Computed values

K2TaNbO6 in Fm-3m by SevenNet-l3i5 (machine-learned potential) → formation energy -2.55 eV/atom